Computed values

Q: What does SOGGA give for Al substituting for Si (4-fold site) in Ba2MgAu4Si3 (P-4m2) (1 in 12) (remark: doubtful: it includes the strain energy of another functional's geometry)?
A: The ΔE_sub is 0.0 eV.